[r²SCAN] ZrGaSn2 [I4/mmm]: formation energy = -0.20 eV/atom
[WC] Pt2NbTiSi2 [P21/c], 2 + 2 superlattice (remark: doubtful: it includes the strain energy of another functional's geometry): formation energy = -0.97 eV/atom
[r2SCAN+rVV10] GaAlB2N3Sb [R3m], 1 + 1 superlattice: formation energy = -0.42 eV/atom
[vdW-DF2] CrMoP2 [P-6m2], 2 + 2 superlattice (remark: doubtful: it includes the strain energy of another functional's geometry): formation energy = -0.23 eV/atom
[BEEF-vdW] AgTi3 [Pm-3n]: formation energy = 0.07 eV/atom
[r²SCAN] CuLiSr2P2 [Pmm2], 2 + 2 superlattice: formation energy = -1.00 eV/atom
[OFR2] Ti2Pt2CuPdAu2 [P-4m2], 2 + 2 superlattice (remark: doubtful: it includes the strain energy of another functional's geometry): formation energy = -0.57 eV/atom
[r²SCAN] Pb2AuPdY4 [Pm], 1 + 1 superlattice: formation energy = -0.85 eV/atom
[MACE-MPA-0 (machine-learned potential)] Co2NiFeZr8 [P4212], 2 + 2 superlattice: formation energy = -0.25 eV/atom
[r²SCAN] CoNiZr4 [I422]: formation energy = -0.25 eV/atom
[PBEsol] ordered Sr0.5Ca0.5AgAs [P-3m1]: formation energy = -0.78 eV/atom
[r²SCAN] CuNi2 [P-3m1] (remark: doubtful: it includes the strain energy of another functional's geometry): formation energy = 0.04 eV/atom